Formula, Space group, Case, Theory, Remark, Result
KAg, P4/mmm, -, LDA, -, density of electronic states g(E) within roughly 0.4 eV on either side of the Fermi level 0.183 states/eV per atom; ħω_p (directional average) 3.125 eV; in-plane Drude plasma frequency 3.177 eV; c-axis unscreened plasma energy 3.018 eV; ⟨ρλ⟩ (orientational average) 38.50 10⁻¹⁶ Ω m²; basal-plane ρλ 36.45 10⁻¹⁶ Ω m²
GeSi2C2Sn, I-4m2, -, PBE+D3, -, density of electronic states g(E) within roughly 0.4 eV on either side of the Fermi level 0.121 states/eV per atom
fluorite-type CoSi2, -, -, AM05, -, density of electronic states g(E) within roughly 0.4 eV on either side of the Fermi level 0.350 states/eV per atom
NbWMo, P3m1, -, PBEsol, -, density of electronic states g(E) within roughly 0.4 eV on either side of the Fermi level 0.497 states/eV per atom
Zr2Hf2CN2, R3m, -, WC, -, density of electronic states g(E) within roughly 0.4 eV on either side of the Fermi level 0.431 states/eV per atom
In2NP, R3m, "C_N, substitution level 1/7", PBE+D3, -, density of electronic states g(E) within roughly 0.4 eV on either side of the Fermi level 0.139 states/eV per atom
HgV6Ge, Pm-3, -, PBE, doubtful, density of electronic states g(E) within roughly 0.4 eV on either side of the Fermi level 1.381 states/eV per atom
FeLiAs, P4/nmm, -, PBEsol, -, density of electronic states g(E) within roughly 0.4 eV on either side of the Fermi level 0.603 states/eV per atom; spin polarization ratio near the Fermi energy -25.76 %; maximum site-projected spin moment 0.310 μB
Hf3Zr2N5, C2/m, "Mo substituting for Hf (site 2 of 2), 1 in 9", r2SCAN, -, density of electronic states g(E) within roughly 0.4 eV on either side of the Fermi level 0.265 states/eV per atom
AuBe5-type Ni5Hf, -, -, SCAN, doubtful, density of electronic states g(E) within roughly 0.4 eV on either side of the Fermi level 0.976 states/eV per atom
B1 VC, -, "S_C, substitution level 1/16", PBE, -, density of electronic states g(E) within roughly 0.4 eV on either side of the Fermi level 0.503 states/eV per atom
Cu3InO2, R-3m, "F_O, substitution level 1/8", PBE, -, density of electronic states g(E) within roughly 0.4 eV on either side of the Fermi level 0.163 states/eV per atom